Formula; System; Functional; Remark; Oxygen-17 quadrupolar coupling C_Q [MHz]
amorphous Ga₂O₃; "O atom (bonded to 3 Ga; 2.72 Å from the defect) at an O vacancy holding two H (charge +2; as one H on metal and a hydroxyl; the missing O was bonded to 3 Ga; nearest metals Ga at 1.8 Å, Ga at 1.9 Å, Ga at 2.3 Å, Ga at 3.0 Å and Ga at 3.7 Å)"; HSE06 on r2SCAN geometries; "such values missed their lab check; a learned potential made the glass"; 4.91